Si(110) covered with adsorbed H, band of the Si-H stretch of SiH bonded to Ge and two Si (one mode per cell) at the reacting site after the step H* + H* → H2(g) (at two bonded surface atoms (Ge-H and Ge-H)), 1.3 nm² surface cell by PBEsol (remark: the product may have lower forms) -> mean length of the stretching bonds 1.513 Å
β-Si₃N₄ (0001) facet functionalized with NH₂ at 6.0/nm² and NH at 6.0/nm², Si atom (in C4H12NSi; bonded to 2 H and N, and to N of the surface) of the adsorbed product of the step N-H* + SiH2(NEt2)2 → N-SiH2(NEt2)* + HNEt2, at a coverage of 0.67/nm² by r2SCAN+rVV10 (remark: the product may have lower forms) -> shortest bond length Si-H 1.49 Å, longest bond length Si-H 1.50 Å, bond length Si-N 1.73 Å, bond length Si-N (to the surface) 1.70 Å, height above the adsorbate-free surface's top heavy atom 1.6 Å